Calculated properties

HSE06+SOC gives wurtz-stannite GaCd2AgSe4 a ratio of electrical conductivity to relaxation time at 900 K without doping of 0.00052 ×10¹⁸ per Ω m s.
r2SCAN+rVV10 predicts that ThTl4Te4 (#12) has a single-axis rms displacement u_rms (Tl, 298 K) of 0.181 Å, a single-axis rms displacement u_rms (Th, 298 K) of 0.117 Å and a single-axis rms displacement u_rms (Te, 298 K) of 0.138 Å.